Computed values

| formula | system | method | remark | energy cost of removal at the easiest site found, with any ligands abstracted from the surface [eV] |
|---|---|---|---|---|
| W(100) surface carrying 7.5 adsorbed fluorine atoms per nm², with no termination before adsorption | removal of one surface atom as WF(g), in-plane supercell area: 0.80 nm2 | rev-vdW-DF2//r²SCAN+rVV10 | not checked against measurements; an upper bound; r2SCAN+rVV10's magnetism here may be an artefact | 8.58 |
| initially bare GaAs(110), after adsorbing 6.7 HCl per nm² | removal of one surface atom as AsCl3(g), 1.35 nm² cell | rev-vdW-DF2//r²SCAN+rVV10 | not checked against measurements; a rebuilt layer, which a real surface needn't reach; an upper bound | 3.30 |
| originally bare rutile-type SnO₂(110) slab with 4.7 O nm⁻² removed and 2 Br added in place of each | removal of one surface atom as SnBr4(g), in-plane supercell area: 1.29 nm2 | HSE06//r²SCAN+rVV10 | not checked against measurements; an upper bound; sensitive to the slab's thickness | 0.26 |
| initially bare ZrN(100), after adsorbing 7.2 F per nm² | removal of one surface atom as ZrF(g), 0.84 nm² cell | r²SCAN+rVV10 | not checked against measurements; an upper bound | 7.81 |
| initially bare m-WO₃(001) at an oxygen replacement density of 3.7 nm⁻², with 2 Br taking the place of each O | removal of one surface atom as WO2Br2(g), in-plane supercell area: 1.08 nm2 | r²SCAN+rVV10 | not checked against measurements; an upper bound | 4.07 |
| initially bare In0.5Ga0.5As(110), after adsorbing 8.2 Cl per nm² | removal of one surface atom as InCl(g), 1.46 nm² cell | RPBE//r²SCAN+rVV10 | not checked against measurements; a rebuilt layer, which a real surface needn't reach; an upper bound; the alloy is an ordered stand-in | 0.24 |
| Ge(100)-(2×1), with one OH and one H on each dimer, and every OH on the same side of the row, after replacing 0.8 OH per nm² by F | removal of one surface atom as GeF(g), 1.28 nm² cell | RPBE//r²SCAN+rVV10 | not checked against measurements; an upper bound | 3.66 |
| fluorinated anatase TiO2(001), with 4.7 terminal F per nm², after adsorbing 4.7 HF per nm² | removal of one surface atom as TiF4(g), 1.28 nm² cell | rev-vdW-DF2//r²SCAN+rVV10 | not checked against measurements; a rebuilt layer, which a real surface needn't reach; an upper bound | 1.97 |
| initially bare Ag(100), after adsorbing 6.0 O per nm² | removal of one surface atom as Ag(g), 1.33 nm² cell | rev-vdW-DF2//r²SCAN+rVV10 | not checked against measurements; an upper bound | 2.86 |
| 2×1 dimer-reconstructed diamond(100) surface, one H per dimer atom | removal of one surface atom as CH(g), in-plane supercell area: 1.01 nm2 | rev-vdW-DF2//r²SCAN+rVV10 | not checked against measurements; an upper bound | 10.79 |
| rearranged fluorinated m-HfO₂(-111) with surface F, after HF adsorption to a coverage of 3.1 nm⁻² | removal of one surface atom as HfF4(g), in-plane supercell area: 1.31 nm2 | r²SCAN+rVV10 | not checked against measurements; a rebuilt layer, which a real surface needn't reach; an upper bound | 2.75 |
| Au(100) surface carrying 8.9 adsorbed sulfur atoms per nm², with no termination before adsorption | removal of one surface atom as Au(g), in-plane supercell area: 1.34 nm2 | r²SCAN+rVV10 | not checked against measurements; a rebuilt layer, which a real surface needn't reach; an upper bound | 3.53 |
| otherwise bare amorphous InGaZnO₄ slab carrying 12.0 adsorbed HCl per nm² | removal of one surface atom as GaCl3(g), in-plane supercell area: 1.16 nm2 | r²SCAN+rVV10 | not checked against measurements; a rebuilt layer, which a real surface needn't reach; an upper bound; one patch of a glass that a learned potential made | 3.35 |
| Ir(100) surface carrying 3.4 adsorbed nitrogen atoms per nm², with no termination before adsorption | removal of one surface atom as Ir(g), in-plane supercell area: 1.18 nm2 | rev-vdW-DF2//r²SCAN+rVV10 | not checked against measurements; a rebuilt layer, which a real surface needn't reach; an upper bound | 8.06 |
| H/Si₀.₅Ge₀.₅(100)-(2×1) (one H per dimer atom) + 19.6 O(ads) per nm² | removal of one surface atom as GeO(g), in-plane supercell area: 1.23 nm2 | HSE06//r²SCAN+rVV10 | not checked against measurements; a rebuilt layer, which a real surface needn't reach; an upper bound; one random arrangement of the alloy | 4.61 |
| initially bare hexagonal La2O3(0001), after adsorbing 1.7 HCl per nm² | removal of one surface atom as H2O(g), 1.20 nm² cell | RPBE//r²SCAN+rVV10 | not checked against measurements; an upper bound | 0.86 |
| Rh(100) surface carrying 13.9 adsorbed fluorine atoms per nm², with no termination before adsorption | removal of one surface atom as RhF3(g), in-plane supercell area: 1.15 nm2 | RPBE//r²SCAN+rVV10 | not checked against measurements; an upper bound | 0.88 |
| initially unpassivated AlN(10-10) with chlorine adsorbed to an areal density of 8.6 atoms/nm² | removal of one surface atom as AlCl3(g), in-plane supercell area: 0.93 nm2 | RPBE//r²SCAN+rVV10 | not checked against measurements; a rebuilt layer, which a real surface needn't reach; an upper bound | 1.15 |
| rearranged form of bare C54-TiSi₂(001), after adsorbing 5.1 O per nm² | removal of one surface atom as TiO2(g), in-plane supercell area: 1.57 nm2 | r²SCAN+rVV10 | not checked against measurements; a rebuilt layer, which a real surface needn't reach; an upper bound | 7.59 |
| initially bare 4H-SiC(11-20), after adsorbing 29.8 F per nm² | removal of one surface atom as SiF3(g), 1.07 nm² cell | HSE06//r²SCAN+rVV10 | not checked against measurements; a rebuilt layer, which a real surface needn't reach; an upper bound | 0.30 |
| Ru(10-10) surface carrying 17.4 adsorbed hydrogen atoms per nm², with no termination before adsorption | removal of one surface atom as Ru(g), in-plane supercell area: 0.92 nm2 | RPBE//r²SCAN+rVV10 | not checked against measurements; an upper bound; r2SCAN+rVV10's magnetism here may be an artefact | 6.99 |
| amorphous Si₂N₂O with 1.7 NH₂/nm², 3.4 OH/nm² and 3.4 NH/nm², after uptake of 3.4 HCl/nm² | removal of one surface atom as SiCl4(g), in-plane supercell area: 1.18 nm2 | rev-vdW-DF2//r²SCAN+rVV10 | not checked against measurements; a rebuilt layer, which a real surface needn't reach; an upper bound; one patch of a glass that a learned potential made; the starting surface has a lower form | 5.62 |
| Cl-adsorbed Si(111) (θ = 5.2 Cl/nm², clean starting surface: 2×2 with adatoms and rest atoms) | removal of one surface atom as SiCl2(g), in-plane supercell area: 1.53 nm2 | RPBE//r²SCAN+rVV10 | not checked against measurements; a rebuilt layer, which a real surface needn't reach; an upper bound | 2.48 |
| Cu(111) surface carrying 18.2 adsorbed bromine atoms per nm², with no termination before adsorption | removal of one surface atom as CuBr2(g), in-plane supercell area: 0.66 nm2 | rev-vdW-DF2//r²SCAN+rVV10 | not checked against measurements; a lower structure may exist; a rebuilt layer, which a real surface needn't reach; an upper bound | 1.34 |